Crystal  System  Method  Remark  Initial-state Ga 1s core-level binding energy shift relative to the Ga average in the defect-free film [eV]  Initial-state gallium 1s core-electron binding energy minus that of the same atom without the defect [eV]
glassy InGaZnO4  Ga atom (neighbours O at 1.84, 1.86, 1.88 and 1.88 Å; nearest metal In at 2.93 Å; 2.84 Å from the defect) at interstitial H (charge +1; as a hydroxyl; nearest metals Ga at 2.5 Å, Zn at 2.5 Å, Zn at 2.7 Å, Ga at 2.7 Å and Ga at 2.8 Å)  r²SCAN  not checked against measurements; a learned potential made the glass; includes a lasting rearrangement of the glass; without the cell's charged background, about 0.2 eV higher per unit of positive charge; with the core hole its sign may differ  0.63  0.47
amorphous Ga2O3  Ga atom (bonded to 4 O; 3.89 Å from the defect) at an O vacancy holding one H (charge -1; as H on metal; the missing O was bonded to 3 Ga; nearest metals Ga at 1.7 Å, Ga at 1.8 Å, Ga at 2.5 Å, Ga at 3.0 Å and Ga at 3.7 Å)  r²SCAN  not checked against measurements; a learned potential made the glass; metals trap two of the electrons, and in HSE06 such forms are almost never as stable as charge +1; without the cell's charged background, about 0.2 eV higher per unit of positive charge; with the core hole its sign may differ  0.15  -0.04